## the gas-phase protolysis MoF5 + N2H4 → Mo(NH2NH)F4 + HF
PBE0-D3(BJ)//ωB97X-D3(BJ) results
remark: the same calculation in ωB97M-V missed its lab check on activation energies; the saddle lies below the separated products
enthalpy of activation at 298 K (doublet pathway, from separated reactants): -50.4 kJ mol⁻¹

## aqueous-phase Ge–O bond scission in the cluster model Ge(GeH3)2(OH)–OGeH3 of native GeOx, etchant H3PO4, 3 further explicit waters, etchant at 1 mol/L, associative path
ωB97M-V/SMD//B3LYP-D4 results
remark: this method missed its lab check
gas-phase ΔEel part of the activation Gibbs energy at 25 °C: 32.0 kJ mol⁻¹
continuum solvation contribution to the Gibbs energy of activation at 25 °C: -59.3 kJ mol⁻¹
ZPE contribution to ΔG‡ at 25 °C: 4.1 kJ mol⁻¹
thermal enthalpy part of the Gibbs energy barrier at 25 °C: -2.4 kJ mol⁻¹
-TΔS term in the Gibbs free energy barrier at 25 °C: 65.1 kJ mol⁻¹

## CH3CH2I(ad) on an Ir(111) slab preloaded with 3.1 acac ligands per nm², 1.61 nm² cell, acac: acetylacetonate
rev-vdW-DF2 results
remark: this method missed its lab check on clean surfaces; the layer has a lower arrangement that the search missed; the search may have missed a lower arrangement of the layer
ΔE_ads (negative for stable adsorption): -0.38 eV

## wurtzite AlN in P63mc, Li on Al's site next to Mg on Al's site, charge -1, spin 1, about Cs symmetry, nucleus: Mg with 4 N at 2.01 to 2.05 Å, part of the defect, 2.02 Å from the atom with the most spin
r²SCAN on HSE06 geometries results
remark: the isotropic part lacks core polarization
isotropic part of the ²⁵Mg hyperfine tensor: 1.75 MHz
anisotropic ²⁵Mg hyperfine coupling constant b (A∥ = a + 2b): -0.28 MHz

## initially bare 4H-SiC(11-20) after adsorption of 18.6 H per nm², removal of one surface atom as SiH4(g), 1.07 nm² cell
RPBE//r²SCAN+rVV10 results
remark: not checked against measurements; a rebuilt layer, which a real surface needn't reach; an upper bound
E_removal (easiest site found, any ligands from the surface): 2.52 eV

## silicon carbodiimide nitride (Si2CN4) in Aea2, no. 41, Pb_C
HSE06 results
Pb–N nearest-neighbour bond length for charge +1: 2.13 Å
off-center distance of the Pb dopant, charge state +1: 1.83 Å
Pb–N nearest-neighbour bond length for charge 0: 1.92 Å
off-center distance of the Pb dopant, charge state 0: 0.45 Å
Pb–N nearest-neighbour bond length for charge -1: 2.05 Å
off-center distance of the Pb dopant, charge state -1: 0.86 Å

## pristine (100) facet of TiN, one impact of a neutral 5 eV F atom, incident along the normal, aimed at a point 0.1 Å from the highest Ti atom, on a line that passes 0.10 Å from Ti 0.2 Å below the top and 0.10 Å from N 2.2 Å below the top, slab at 0 K
r²SCAN molecular dynamics results
remark: the total energy wasn't well conserved; one trajectory, not a mean
highest single-atom titanium recoil energy in the target: 4.68 eV
highest single-atom nitrogen recoil energy in the target: 0.56 eV

## A-type lanthanum sesquioxide, V_O-Hf_La complex, charge -3, spin 1, on the O site with 4 La at a mean 2.39 Å, about Cs symmetry, nucleus: Hf with 3 O at 2.04 Å, part of the defect, 3.44 Å from the atom with the most spin
r²SCAN on HSE06 geometries results
remark: hardly checked against measurements for such a metal; the ground state is unsure; the isotropic part lacks core polarization
¹⁷⁷Hf Fermi contact hyperfine interaction: -82.4 MHz
axial part (A∥ − A_iso)/2 of the ¹⁷⁷Hf hyperfine tensor: -3.22 MHz